Calculated properties

r2SCAN on r2SCAN+rVV10 geometries predicts that a surface Ga atom (bonded to 4 O, and to O of the adsorbate; 2.2 Å below the adsorbate-free surface's top heavy atom) beside intact adsorbed RuO4 on InGaZnO4 (amorphous, bare surface) (surface coverage 0.86 nm⁻²) (remark: one small patch, and a learned potential made the glass) has an initial-state Bader charge of Ga (no core hole) of 1.94 e and an atoms-in-molecules (AIM) charge on Ga with the core vacancy present and its charge counted of 2.33 e.
DFT-r2SCAN predicts that Ga_i in β-Ga2O3 (+3 charge state, on the gallium site with 6 oxygen neighbors between 1.94 and 2.08 Å) has a Bader atomic charge at a single Ga site (distance to defect centre: 1.4 Å) of 1.85 e, a Bader atomic charge at a single Ga site (distance to defect centre: 1.5 Å) of 1.83 e, a mean Bader charge per atom for 2 O atoms lying 2.0 Å from the defect center of -1.28 e, a Bader atomic charge at a single O site (distance to defect centre: 2.1 Å) of -1.31 e, a mean Bader charge per atom for 3 O atoms lying 2.2 Å from the defect center of -1.28 e and a mean Bader charge per atom for 2 O atoms lying 3.4 Å from the defect center of -1.31 e.
DFT-r2SCAN gives O on As's site next to a vacancy of Ga in zinc-blende GaAs in F-43m (charge -2) a mean Bader charge per atom for 3 Ga atoms lying 2.7 Å from the defect center of 0.92 e, a mean Bader charge per atom for 3 As atoms lying 3.0 Å from the defect center of -0.53 e, a mean Bader charge per atom for 6 Ga atoms lying 4.2 Å from the defect center of 0.63 e and a mean Bader charge per atom for 3 As atoms lying 4.8 Å from the defect center of -0.68 e.
r2SCAN on r2SCAN+rVV10 geometries gives a surface Ga atom (bonded to 3 N, and to Br of the adsorbate; 0.1 Å above the adsorbate-free surface's top heavy atom) beside reacted HBr (split into Br (on Ga) and H (on N)) on bare (10-10) face of GaN (surface coverage 1.01 nm⁻²) (remark: other products may be lower) an initial-state Bader charge of Ga (no core hole) of 1.57 e and an atoms-in-molecules (AIM) charge on Ga with the core vacancy present and its charge counted of 1.86 e.